Calculated properties

At the DFT-PBEsol level, the neutral point defect H_i in La2TiIr3Si4 (space group P-4m2) (30-atom cell, from the pure elements) shows a formation energy of -0.10 eV.
According to r²SCAN+D3(BJ)-ATM, a neutral Cd vacancy (5-fold site) in CdZnGeO4 (space group Cm) (28-atom cell, from the pure elements) has a formation energy of 4.82 eV.
At the DFT-r2SCAN level, the (11-20) facet of Ti2PBi (space group P6_3/mmc) (9.1 Å film) shows a surface energy per unit area of 1.45 J m-2.
According to DFT-r2SCAN, the neutral point defect V_Sc (site 3 of 3) in Sc2GeO5 (space group C2/c) (48-atom cell) has a largest atomic spin magnetic moment of 0.766 μ_B.
At the DFT-r2SCAN level, the (100) facet of CeOBiS2 (space group P4/nmm) (8.1 Å film) shows a work function φ of 3.86 eV.
At the DFT-PBEsol level, the (11-20) facet of Mn4NiAuN2 (space group P-6m2) (5.6 Å film) shows a magnetic moment per atom of 1.32 μB/atom.
At the DFT (LDA) level, the (111) facet of RhIn2 (space group Fm-3m) (10.9 Å film) shows a work function φ of 4.36 eV.
According to r²SCAN+D3(BJ)+SOC, the (110) facet of Mg2Y2Cu (space group Ibam) (11.5 Å film) has a D(E) averaged from about 0.2 eV below to about 0.2 eV above E_F of 1.009 states/eV per atom.
At the PBEsol+DMFT level, LaPdGa5 (space group P4/mmm) shows a largest paramagnetic-state d-shell local moment at long times of 0.013 μ_B and a largest instantaneous d-shell magnetic moment of 0.779 μ_B.
According to SCAN0, Sr2TeSeV4O16 (space group C2/m) has a theoretical VBM–CBM gap of 3.27 eV.
According to DFT-r2SCAN, KMgSbBr5Cl (space group P1) (remark: doubtful) has a directionally averaged hole effective mass (harmonic mean) of 3.422 m_e.
At the r²SCAN+SOC level, the point defect Mg_In in La4InGa2 (space group R-3m) (1 in 4) shows an energy of substitution of 0.75 eV.
According to DFT-PBEsol, the point defect Ta_Nb in Nb2Mn3Ge (space group R-3m) (6.25% Ta) has a length of lattice vector a of 4.815 Å, a c of 11.96 Å, an average distance from the impurity site to the 16 nearest atoms of 2.866 Å and a volume change per atom of 0.012 %.
At the DFT-PBEsol level, rock-salt ScSe (space group Fm-3m) shows a D(E) averaged from about 0.4 eV below to about 0.4 eV above E_F of 0.617 states/eV per atom.
At the PET-MAD-S 1.6 (machine-learned potential) level, the neutral point defect F_i in Cs2Tl3Br5 (space group C2/m) (30-atom cell, from the pure elements) shows a formation energy of -2.36 eV.
According to r²SCAN+SOC, the point defect Zn_Cu in RbCu4Se3 (space group P4/mmm) (1 in 16) (remark: doubtful: it includes the strain energy of another functional's geometry) has an energy of substitution of -0.71 eV.